Simulation summary

Q: What does r²SCAN give for rhombohedral ordered Hg0.25Zn0.75Se in R3m?
A: The lowest optical phonon at the zone centre (negative if imaginary) is 23.63 cm⁻¹.

Q: What does GGA-PBEsol give for W2GaC in R3m (-1.2% biaxial strain in the (0001) plane)?
A: The lowest optical phonon at the zone centre (negative if imaginary) is 91.48 cm⁻¹.

Task: estimate the optB86b-vdW result for monoclinic Sn2PbGeSe2Te2 in Pm.
Answer: volume 29 Å³ per atom

Task: estimate the r2SCAN-L result for BaPdGe3 in I4mm.
Answer: volume 22 Å³ per atom

Q: What does r²SCAN give for trigonal CaZn7O8 in P3m1 ((10-10) in-plane biaxial strain of +2.25%)?
A: The energy relative to the unstrained cell is 6.179 meV/atom and the mean in-plane stress, positive in tension is 3.582 GPa.

Q: What does PET-OMat-S (machine-learned potential) give for tetragonal Al3NiPt4 in I4/mmm?
A: The shear modulus (Hill average) is 83.26 GPa, the Young's modulus (Hill average) is 219.0 GPa, the highest zone-centre vibration of the computed cell is 340.6 cm⁻¹, the Poisson's ratio (Hill average) is 0.315, the longitudinal speed of sound in a polycrystal is 4.786 km/s and the transverse speed of sound in a polycrystal is 2.485 km/s.

Q: What does HSE12s give for trigonal Sc2HfIr2 in P-3m1 (uniaxial strain ε = +2.25% along [11-20])?
A: The density of states within about 0.2 eV of the Fermi level is 0.556 states/eV per atom, the energy relative to the unstrained cell is 4.156 meV/atom and the uniaxial stress, positive in tension is 2.962 GPa.

Task: estimate the optB88-vdW result for orthorhombic cesium auride in Cmcm (remark: doubtful: it includes the strain energy of another functional's geometry).
Answer: formation energy -0.5 eV per atom

Q: What does HSE give for rhombohedral ordered In0.75Al0.25As in R3m?
A: The volume is 27 Å³ per atom.

Task: estimate the LDA+U result for rhombohedral CsErS2 in R-3m.
Answer: largest spin moment on one atom 2.915 μB

Q: What does GGA-PBEsol give for rhombohedral Zr2Pt2GePb in R3m (remark: doubtful)?
A: The static dielectric constant is 23.

Q: What does HSE give for rhombohedral Pr2AlNiO6 in R-3 (remark: doubtful: the run may have ended in a false, metastable or unconverged electronic or spin state)?
A: The largest spin moment on one atom is 1.681 μB.

Task: estimate the r²SCAN result for orthorhombic Fe2InB2 in Cmmm (using the Fe2AlB2 cell parameters) (remark: without LO-TO splitting).
Answer: highest zone-center phonon frequency 1018 cm⁻¹

Q: What does r²SCAN give for orthorhombic MgScZn4 in Pmmm?
A: The bulk modulus is 75 GPa.

Q: What does MACE-MPA-0+D3(BJ) (machine-learned potential) give for stibnite-type bismuth(III) sulfide (remark: without LO-TO splitting)?
A: The highest zone-center phonon frequency is 302 cm⁻¹.

Q: What does r²SCAN give for tetragonal VAu3Cu2 in P4/mmm (using the VPd3Cu2 cell parameters)?
A: The density of states within about 0.2 eV of the Fermi level is 0.565 states/eV per atom, the Drude plasma energy (mean over directions) is 5.959 eV, the Drude plasma energy (in the basal plane) is 6.483 eV, the Drude plasma energy (along c) is 4.740 eV, the resistivity times mean free path, ρλ (mean over directions) is 8.551 10⁻¹⁶ Ω m² and the resistivity times mean free path, ρλ (in the basal plane) is 7.198 10⁻¹⁶ Ω m².

Task: estimate the HSE result for monoclinic LaMg2Zn2 in C2/m (remark: doubtful: it relaxed to a cell whose proportions differ from the given one's by over 8%).
Answer: formation energy -0.2 eV per atom

Q: What does r²SCAN give for MgCd2Zn2O5 in R3m (+2% biaxial strain in the (10-10) plane)?
A: The volume is 14 Å³ per atom.

Task: estimate the r²SCAN result for trigonal MgHg5Se4Te2 in P3m1 ((0001) in-plane biaxial strain of +1%).
Answer: strain normal to the (0001) plane -0.830 %

Task: estimate the DFT-LDA result for tetragonal LaZnAl3 in I-4m2 (using the LaZnGa3 cell parameters).
Answer: density of states within about 0.2 eV of the Fermi level 0.252 states/eV per atom

Q: What does revTPSS give for tetragonal Li2BaBiP in I4mm?
A: The calculated band gap is 0.0 eV.

Q: What does mBEEF give for orthorhombic ordered Ba0.5Sr0.5O2 in Pmmn (m/n superlattice, m = 2, n = 2)?
A: The formation energy is -2.2 eV per atom.

Task: estimate the GGA-PBEsol result for monoclinic Na3TaSe3S in Cm.
Answer: static dielectric constant 7

Task: estimate the r²SCAN result for AgGa2AsTe2 in I-4m2.
Answer: volume 28 Å³ per atom